Calculated properties

Formula, Space group, Theory, High-frequency dielectric constant
monoclinic Dy2O5V, P21/c, "HSE06, on the structure from r2SCAN+U", 3.97
monoclinic CaCrLaO6Ti, Pc, "HSE06, on the structure from r2SCAN", 4.96